Calculated properties

RbGaBr$_{3}$ (Fm$\bar{3}$m, cubic) by hybrid DFT (HSE06) -> computed band gap 0.90 eV
AlAsO$_{3}$ (aluminium arsenite) (R$\bar{3}$, rhombohedral) by DD-r2SCANH with spin-orbit coupling -> computed band gap 6.43 eV
Pt$_{2}$SbSe$_{2}$ (P6$_{3}$/mmc, hexagonal) by DFT (r2SCAN) -> computed band gap 0.00 eV
CaBi2Te4 (R-3m) by hybrid DFT (HSE06) -> computed band gap 1.24 eV
Mn$_{2}$TiWO$_{6}$ (R3, rhombohedral) by DFT (r2SCAN) -> computed band gap 0.00 eV
BaMg4GeAs2 (R-3m) by r2SCAN+rVV10 -> computed band gap 0.70 eV
CaY$_{2}$HfO$_{6}$ (Cmm2, orthorhombic) by hybrid DFT (HSE06) -> computed band gap 3.04 eV
VO$_{2}$ (vanadium(IV) oxide) (P2$_{1}$/c, monoclinic) by hybrid DFT (HSE06) -> computed band gap 2.17 eV [lab value: band gap 0.7 eV (300 K)]
CaLu2Ag2S5 (R3m) by hybrid DFT (HSE06) -> computed band gap 2.44 eV
VFeBe$_{4}$ (P$\bar{3}$m1, trigonal) by hybrid DFT (HSE06) -> computed band gap 0.00 eV
LaGaN$_{2}$ (P2$_{1}$/c, monoclinic) by DFT (PBE) -> computed band gap 2.04 eV
demicheleite-(Cl) (bismuth thiochloride) by hybrid DFT (HSE06) -> computed band gap 2.57 eV [lab value: band gap 1.89 eV (SbSI type)]
BaLa$_{2}$S$_{4}$ (Cc, monoclinic) by DFT (r2SCAN) -> computed band gap 2.44 eV
Sr$_{2}$EuSnS$_{4}$ (Cmmm, orthorhombic) by hybrid DFT (HSE06) -> computed band gap 1.88 eV
Cs5CuBi2 (R-3m) by hybrid DFT (HSE06) -> computed band gap 0.95 eV
Cr2VO4 (I41md) by r2SCAN+U -> computed band gap 0.62 eV